Calculated properties

With r²SCAN+rVV10, we obtain for EuLuAgTe3 in Cmcm a magnetisation of 0.47 T.

With r²SCAN+U, we obtain for Fe5Sn(PO4)6 in #146 a magnetisation of 0.11 T.

With r²SCAN, we obtain for GdScZn4 in #191 a magnetisation of 0.81 T and a spin polarisation at Fermi level of 9 %.

With r²SCAN, we obtain for LiLa2PtO6 in #14 a magnetisation of 0.094 T and a spin polarisation at Fermi level of -94 %.

With r²SCAN, we obtain for La3Hf2N6 in #139 a magnetisation of 0.066 T and a spin polarisation at Fermi level of -87 %.

Calculations on Eu2F5 in #15 with r²SCAN yield a magnetisation of 1.50 T and a spin polarisation at Fermi level of 100 %.

Calculations on Cu3(P2O7)2 in #14 with r²SCAN yield a magnetisation of 0.045 T and a spin polarisation at Fermi level of -100 %.

With r²SCAN, we obtain for NbW2Fe9 in #166 a magnetisation of 1.56 T and a spin polarisation at Fermi level of 6 %.

With r²SCAN, we obtain for Gd3Ni7B2 in #194 a magnetisation of 0.53 T and a spin polarisation at Fermi level of 9 %. Experiment gives it a saturation moment per atom of 1.74 μB (4.2 K, at 7 T).

With r²SCAN, we obtain for Mo2MnGaN in #123 a magnetisation of 0.37 T and a spin polarisation at Fermi level of -21 %.

With r²SCAN, we obtain for Sc4CuC2Bi in P-6m2 a magnetisation of 0.069 T and a spin polarisation at Fermi level of 4 %.

Calculations on Fe5NiAl6 in Cmmm with r²SCAN yield a magnetisation of 0.22 T and a spin polarisation at Fermi level of 11 %.